{"compound": "Ti in place of one Ru atom 4.2 Å below the Ru/Si-terminated CsCl-type RuSi(110) surface", "method": "rev-vdW-DF2", "height h of Ti above the top atoms of the bare surface [angstrom]": -4.10, "off-site relaxation distance of titanium [angstrom]": 0.14, "shortest Ti–Si distance [angstrom]": 2.61, "shortest Ti–Ru distance [angstrom]": 2.72, "net charge on titanium (Bader partitioning) [e]": 1.17, "maximum atomic displacement d_max in the host [angstrom]": 0.15}
{"compound": "substitutional Ti atom in the top layer of Cu(111)", "method": "rev-vdW-DF2", "height h of Ti above the top atoms of the bare surface [angstrom]": 0.16, "off-site relaxation distance of titanium [angstrom]": 0.16, "shortest Ti–Cu distance [angstrom]": 2.57, "net charge on titanium (Bader partitioning) [e]": 1.17, "maximum atomic displacement d_max in the host [angstrom]": 0.03}
{"compound": "Ti in place of one Ta atom 4.6 Å below the Ta(110) surface", "method": "rev-vdW-DF2", "height h of Ti above the top atoms of the bare surface [angstrom]": -4.58, "off-site relaxation distance of titanium [angstrom]": 0.00, "shortest Ti–Ta distance [angstrom]": 2.85, "net charge on titanium (Bader partitioning) [e]": 0.91, "maximum atomic displacement d_max in the host [angstrom]": 0.02}
{"compound": "Ti_Mo defect 4.6 Å beneath the Si-terminated hexagonal MoSi2(10-11) surface", "method": "rev-vdW-DF2", "height h of Ti above the top atoms of the bare surface [angstrom]": -4.54, "off-site relaxation distance of titanium [angstrom]": 0.03, "shortest Ti–Si distance [angstrom]": 2.53, "net charge on titanium (Bader partitioning) [e]": 1.10, "maximum atomic displacement d_max in the host [angstrom]": 0.05}
{"compound": "one Ti atom filling a monovacancy 3.1 Å beneath the W(100) surface", "method": "rev-vdW-DF2", "height h of Ti above the top atoms of the bare surface [angstrom]": -3.07, "off-site relaxation distance of titanium [angstrom]": 0.01, "shortest Ti–W distance [angstrom]": 2.73, "net charge on titanium (Bader partitioning) [e]": 1.12, "maximum atomic displacement d_max in the host [angstrom]": 0.02}
{"compound": "Ti substituting for one Rh atom 0.7 Å beneath the stepped Rh(211) surface", "method": "rev-vdW-DF2", "height h of Ti above the top atoms of the bare surface [angstrom]": -0.70, "off-site relaxation distance of titanium [angstrom]": 0.05, "shortest Ti–Rh distance [angstrom]": 2.56, "net charge on titanium (Bader partitioning) [e]": 1.35, "maximum atomic displacement d_max in the host [angstrom]": 0.05}
{"compound": "Ti_Ru defect 1.3 Å beneath the Al-terminated (100) surface of RuAl", "method": "rev-vdW-DF2", "height h of Ti above the top atoms of the bare surface [angstrom]": -1.49, "off-site relaxation distance of titanium [angstrom]": 0.23, "shortest Ti–Ru distance [angstrom]": 2.55, "shortest Ti–Al distance [angstrom]": 2.67, "net charge on titanium (Bader partitioning) [e]": 0.99, "maximum atomic displacement d_max in the host [angstrom]": 0.27}
{"compound": "one Ti atom filling a monovacancy 4.6 Å beneath the Pt(111) surface", "method": "rev-vdW-DF2", "height h of Ti above the top atoms of the bare surface [angstrom]": -4.56, "off-site relaxation distance of titanium [angstrom]": 0.02, "shortest Ti–Pt distance [angstrom]": 2.71, "net charge on titanium (Bader partitioning) [e]": 1.55, "maximum atomic displacement d_max in the host [angstrom]": 0.07}
{"compound": "Ti in place of one Si atom 0.6 Å below the Ni-terminated δ-Ni2Si(100) surface", "system": "axes b < a < c", "method": "rev-vdW-DF2", "height h of Ti above the top atoms of the bare surface [angstrom]": -1.04, "off-site relaxation distance of titanium [angstrom]": 0.44, "shortest Ti–Ni distance [angstrom]": 2.37, "net charge on titanium (Bader partitioning) [e]": 1.20, "maximum atomic displacement d_max in the host [angstrom]": 0.16}
{"compound": "substitutional Ti on one Si site 3.1 Å below the Si-terminated PtSi(011) surface", "system": "c > a > b cell setting", "method": "rev-vdW-DF2", "height h of Ti above the top atoms of the bare surface [angstrom]": -2.86, "off-site relaxation distance of titanium [angstrom]": 0.28, "shortest Ti–Pt distance [angstrom]": 2.45, "shortest Ti–Si distance [angstrom]": 2.94, "net charge on titanium (Bader partitioning) [e]": 1.50, "maximum atomic displacement d_max in the host [angstrom]": 0.36}
{"compound": "Ni/Si-terminated NiSi(010) slab with Ti substituted for one of its top-layer Si atoms", "system": "c > a > b cell setting", "method": "rev-vdW-DF2", "height h of Ti above the top atoms of the bare surface [angstrom]": 0.18, "off-site relaxation distance of titanium [angstrom]": 0.42, "shortest Ti–Ni distance [angstrom]": 2.37, "shortest Ti–Si distance [angstrom]": 2.74, "net charge on titanium (Bader partitioning) [e]": 1.19, "maximum atomic displacement d_max in the host [angstrom]": 0.16}
{"compound": "Ti substituting for one Ru atom 2.3 Å beneath the stepped Ru(10-15) surface", "method": "rev-vdW-DF2", "height h of Ti above the top atoms of the bare surface [angstrom]": -2.26, "off-site relaxation distance of titanium [angstrom]": 0.04, "shortest Ti–Ru distance [angstrom]": 2.49, "net charge on titanium (Bader partitioning) [e]": 1.29, "maximum atomic displacement d_max in the host [angstrom]": 0.07}
{"compound": "Ti in place of one Si atom 4.6 Å below the Si/Ti-terminated C54-TiSi2(131) surface", "system": "axes chosen so that a < b < c", "method": "rev-vdW-DF2", "height h of Ti above the top atoms of the bare surface [angstrom]": -4.68, "off-site relaxation distance of titanium [angstrom]": 0.11, "Ti-to-nearest-Ti distance [angstrom]": 2.59, "shortest Ti–Si distance [angstrom]": 2.61, "net charge on titanium (Bader partitioning) [e]": 0.85, "maximum atomic displacement d_max in the host [angstrom]": 0.11}
{"compound": "Ti_Ni defect 3.8 Å beneath the Si-terminated (111) surface of NiSi2", "method": "rev-vdW-DF2", "remark": "a whole plane shifted sideways, so it may depend on the slab's size", "height h of Ti above the top atoms of the bare surface [angstrom]": -3.57, "off-site relaxation distance of titanium [angstrom]": 0.24, "shortest Ti–Si distance [angstrom]": 2.46, "net charge on titanium (Bader partitioning) [e]": 0.99, "maximum atomic displacement d_max in the host [angstrom]": 0.58}
{"compound": "one Ti atom filling a monovacancy 2.4 Å beneath the Al(111) surface", "method": "rev-vdW-DF2", "height h of Ti above the top atoms of the bare surface [angstrom]": -2.39, "off-site relaxation distance of titanium [angstrom]": 0.01, "shortest Ti–Al distance [angstrom]": 2.83, "net charge on titanium (Bader partitioning) [e]": 0.80, "maximum atomic displacement d_max in the host [angstrom]": 0.10}
{"compound": "one Ti atom filling a single Si vacancy 0.6 Å beneath the Co/Si-terminated (100) facet of CoSi", "method": "rev-vdW-DF2", "height h of Ti above the top atoms of the bare surface [angstrom]": -0.56, "off-site relaxation distance of titanium [angstrom]": 0.08, "shortest Ti–Co distance [angstrom]": 2.31, "shortest Ti–Si distance [angstrom]": 2.69, "net charge on titanium (Bader partitioning) [e]": 1.21, "maximum atomic displacement d_max in the host [angstrom]": 0.11}